Simulation summary

TiTaCN (space group R3m) was studied in SevenNet-0 (machine-learned potential), where its atomic volume equals 10.5 Å^3/atom.

HfSi2N4 (space group Pm) was studied in PBE (remark: doubtful), where its hole effective mass (harmonic mean over directions) equals 1.664 mₑ.

Within HSE06, NaCl-type cesium bromide(001) (3.6 Å film) is found to have an ionization energy of 6.25 eV. Measurements on CsBr (Pm-3m) find an ionisation energy of 7.29 eV (photoelectric threshold).

Within PBEsol, TaSiC2(11-20) (space group P3m1) (9.6 Å film) is found to have a WF of 4.03 eV.

Within rSCAN, GaAlN2 (space group P4/mmm) is found to have a computed direct band gap of 2.846 eV.

TiCoGe (space group P-62m) was studied in PBE, where its computed band gap equals 0.00 eV.

Within PBE, a (001)-oriented slab of AuCuFe2Bi2 (about 8 Å thick) is found to have a unit-cell parameter a of 3.866 Å, an average nearest-neighbor distance of 2.697 Å and a thickness excluding van der Waals radii of 5.168 Å.

cubic cadmium selenide(110) (space group F-43m) (8.7 Å film) was studied in HSE06, where its electron affinity χ equals 4.08 eV. As measured, CdSe (P63mc) has an electron affinity of 4.95 eV (approximate value).